Bi interstitial in a-TiN, relaxation started from the biggest holes in the network, averaged over sites by PBEsol on r²SCAN geometries (remark: the same calculation in r2SCAN missed its lab check; a learned potential made the glass; other atoms move most in some hops; single hops understate the barrier to diffusion) -> barrier of the easiest single hop 2.19 eV, solution energy at the easiest hop's saddle (against bulk Bi) 4.01 eV
aqueous Mo-O scission with Cl⁻ as the etching species (MoO₂(OH)-OMoO₂OH cluster for MoO₃), 1 M etchant, 3 more waters treated explicitly, bond from the metal to the incoming group forms first by ωB97M-V/C-PCM//B3LYP-D4 (remark: this method missed its lab check; includes the metal's uptake of water; the metal may hold too few waters; forms with a further bridge, which can be much lower, were left out) -> Gibbs energy of the reactant complex relative to the separated reactants (25 °C) -45.8 kJ/mol, Gibbs energy of the first transition state relative to the separated reactants (Mo-Cl forms, 25 °C) -37.6 kJ/mol, Gibbs energy of the intermediate relative to the separated reactants (with the bond whole and a new group other than water on the metal, 25 °C) -43.6 kJ/mol, Gibbs energy of the product complex relative to the separated reactants (25 °C) -16.5 kJ/mol
H₂O₂* → OOH* + H*, Ir(111), 2.5 Me-amd nm⁻² precoverage, 1.61 nm² cell, Me-amd: N,N'-dimethylacetamidinate by RPBE//rev-vdW-DF2 (remark: any barrier to entering the layer is left out) -> energy of the transition state relative to the gas-phase reactant 0.27 eV
atomic Br adsorbed on Al-terminated Al3Ta(110) precovered with 7.2 Br per nm², 1.4 nm² cell by RPBE//rev-vdW-DF2 (remark: the same calculation in rev-vdW-DF2 missed its lab check on clean surfaces; the surface itself rearranges; the layer rearranges into a lower form than its reference; the layer has a lower arrangement that the search missed; may include a further rebuilding of the surface) -> adsorption energy (negative if bound) -2.33 eV
bare (101̄0) face of GaN, O atom (bonded to H and C, and to Ga of the surface) of intact adsorbed MeOH, adsorbed at an areal density of 1.01/nm² by HSE06 ΔSCF on r²SCAN+rVV10 geometries (remark: not checked against measurements; at best metastable, as a reacted form is lower) -> core-level O 1s binding-energy shift (relative to O bonded to H and C in gaseous MeOH) 0.38 eV
HfSiO₄ (I4₁/amd), nitrogen–boron defect pair (N_O–B_Si), charge -1, spin 1/2, about Cs symmetry, nucleus: Si with 4 O at 1.62 to 1.63 Å, 4.12 Å from the atom with the most spin by PBEsol on HSE06 geometries -> net spin on the atom (in its Voronoi cell) 0.000 electrons
aqueous Al(OH)F(H₂O)-OAl(OH)₂(H₂O) + HF + H₃O⁺ reaction (Al–O cleavage, Al₂O₃ cluster model), pathway with the new ligand coordinating to the metal first, 3 additional explicit waters, preformed etchant complex at 1 mol/L by LC-ωPBE-D3(BJ)/SMD//B3LYP-D4 (remark: this method missed its lab check; the metal has fewer neighbors than in many solids, so may react far more easily than its film; the metal may hold too few waters; ωB97M-V's barriers on metals are below measured ones; forms with a further bridge, which can be much lower, were left out) -> Gibbs energy barrier at 25 °C (largest rise from the reactants or any minimum reached first) 35.5 kJ/mol, log10 of the Eyring rate per bond in s⁻¹ (25 °C, 1 mol/L of preassociated etchant) 6.6
(100) face of cubic TaN carrying 2.6 adsorbed hydrogen atoms per nm², with no adsorbates beforehand, cell area 0.77 nm² by r²SCAN+rVV10 (remark: r2SCAN+rVV10's magnetism here may be an artefact; the starting surface has a lower form) -> mean Bader charge (added H bonded to 1 Ta) -0.49 e, mean H-Ta bond length (added H bonded to 1 Ta) 1.792 Å
monoclinic HfO2 (P21/c), Os on Hf's site, charge +3, spin 1/2, about C1 symmetry, nucleus: Hf with 7 O at 2.03 to 2.27 Å, 3.46 Å from the atom with the most spin by DD-PBE0 on HSE06 geometries (remark: hardly checked against measurements for such a metal; the isotropic part lacks core polarization) -> isotropic ¹⁷⁷Hf hyperfine coupling a 16.1 MHz, axial ¹⁷⁷Hf hyperfine coupling b (A∥ = a + 2b) 1.91 MHz
Si₂CN₄ (Aea2), iron in an interstitial position by HSE06 -> distance from the Fe atom to its nearest neighbour, N (charge +2) 2.11 Å, distance from the Fe atom to its nearest neighbour, N (charge +1) 1.98 Å, distance from the Fe atom to its nearest neighbour, N (charge 0) 1.88 Å, distance from the Fe atom to its nearest neighbour, C (charge -1) 1.97 Å, distance from the Fe atom to its nearest neighbour, C (charge -2) 1.90 Å, distance from the Fe atom to its nearest neighbour, C (charge -3) 1.82 Å
non-crystalline In–Ga–Zn oxide with [In]:[Ga]:[Zn] = 1:3:2, O atom (bonded to 2 In and 1 Ga; 2.81 Å from the defect) at an O vacancy (charge +2; the missing O was bonded to 1 In, 1 Ga and 2 Zn; nearest metals Ga at 2.0 Å, Zn at 2.1 Å, Zn at 2.5 Å, In at 2.7 Å and Ga at 3.5 Å) by LAK on r²SCAN geometries (remark: such values missed their lab check; a learned potential made the glass; includes a lasting rearrangement of the glass) -> quadrupole coupling C_Q of ¹⁷O 3.78 MHz
GaAlAs₂ (P-4m2) containing 1.4×10²¹ Mg atoms/cm³ in place of 12.5% of the Al atoms, ordered alloy supercell, periodic charge-neutral doping, pristine r2SCAN lattice constants, SOC not included by LAK on r²SCAN geometries (remark: not checked against measurements) -> number of free holes per dopant 1